Computed values

compound	case	theory	remark	shift of the vacuum level from the unmodified surface (against the potential deep in the slab) [eV]
H-passivated 4H-SiC(0001̄), one H per surface C, after H→I exchange of 1.0 atoms per nm²	A = 0.98 nm² per surface cell	r²SCAN+rVV10	on the hexagonally stacked one of this polytype's two terraces; this method missed its lab check on level shifts	0.48
Si(111), with one OH on each top Si atom, after replacing 5.2 OH per nm² by Cl	1.15 nm² cell	r²SCAN+rVV10	this method missed its lab check on level shifts	1.09